DFT results

formula & system & functional & remark & +1/0 CTL with respect to the VBM of Si [eV] & E$_{C}$ − E$_{t}$ (+1/0, Si) [eV] & (+1/0) charge transition level above the VBM of amorphous SiO$_{2}$ [eV] & (+1/0) charge transition level below the CBM of amorphous SiO$_{2}$ [eV] \\
\hline
interstitial hydrogen close to the interface of SiO$_{2}$ with the (001) face of silicon (model 3) & 5.6 Å into the amorphous SiO2 from interface 1, bonded to 1 O at charge +1, bonded to 1 Si at charge -1 & HSE06 & one site in one model; one charge is only metastable; a lower state of another sort isn't counted; this method missed its lab check & 1.66 & -0.54 & 5.43 & 2.04 \\